Calculated properties

MACE-MPA-0 (machine-learned potential) gives Cd2SnCaO4 [Pmm2] an average volume per atom of 19.4 Å^3/atom.